Calculated properties

Crystal & Space group & System & Theory & Calculated widest gap near the Fermi level [eV] & Calculated gap between filled and empty levels [eV] \\
\hline
Cd₄SSeTe₂ & P4̄m2 & neutral Te_{Se} defect, 32-site supercell & DD-r2SCANH & 1.692 & 1.692 \\